Si(100)-(2×1), with one H on each dimer atom, band of the C-H stretch of CH2 bonded to C and N (the 3rd highest in wavenumber of 4 such; one mode per cell) at the reacting site after the step Si-H* + Hf(NEt2)4 → Si-Hf(NEt2)3* + HNEt2, 1.2 nm² cell
functional: GGA-PBEsol
remark: not checked against measurements; the product may have lower forms; rough, from few k-points
infrared intensity (per cell, summed over both in-plane directions): 55 km/mol

amorphous SiO2 with 4.1 OH/nm², band of the symmetric C-H stretch of CH3 bonded to O (the higher in wavenumber of 2 such; one mode per cell) at the reacting site after the step O-H* + O-Hf(OMe)3* → (O)2Hf(OMe)2* + MeOH (earlier: Hf(OMe)4 monomer binds at O-H and loses OMe as MeOH), simulation cell of 1.5 nm²
functional: r²SCAN+rVV10
remark: not checked against measurements; one small patch, and a learned potential made the glass; the product may have lower forms
infrared intensity (per cell, field normal to the surface): 44 km/mol